Simulation summary

Q: What does DFT (r2SCAN) give for the (100) facet of silica in Pna21 (10.2 Å thick)?
A: The ionization energy is 7.17 eV.
In the lab, SiO2 (amorphous) shows an ionisation energy of 9.4 eV.